Calculated properties

α-CsCl was studied in HSE06 with spin-orbit coupling, where its band gap with spin-orbit coupling in HSE06 equals 6.58 eV, its split-off energy of the valence edge in HSE06 equals 0.229 eV, its spin splitting at the valence edge in HSE06 equals 0.000 meV, its Rashba coefficient of the valence edge in HSE06 equals 0.00 eV Å, its spin splitting at the conduction edge in HSE06 equals 0.000 meV and its Rashba coefficient of the conduction edge in HSE06 equals 0.00 eV Å. As measured, it has a band gap of 8.4 eV (approximate, exciton absorption not clearly separated, optical absorption).